DFT results

alpha-Al2O3, Sr_Al center, orientationally averaged, 1×10²⁰ cm⁻³ defects in the -1 charge state, Sr displaced from the lattice site on relaxation, without phonon–carrier scattering
functional: HSE06 (partly with r2SCAN force constants) + T-matrix and Boltzmann transport
remark: the same calculation in r2SCAN missed its lab check on dopants that give free carriers; the defect's scattering is probably a little low
lattice thermal conductivity at 300 K (with only the defect's force-constant change): 30.0 W/(m K)

zinc-blende InAs in F-43m, Ca on In's site, charge -1, no free-carrier scattering, 1e20 defects/cm³
functional: HSE06 (partly with r2SCAN force constants) + T-matrix and Boltzmann transport
remark: the same calculation in r2SCAN missed its lab check on dopants that give free carriers; the defect's scattering is probably a little low
lattice thermal conductivity at 300 K (with only the defect's force-constant change): 13.0 W/(m K)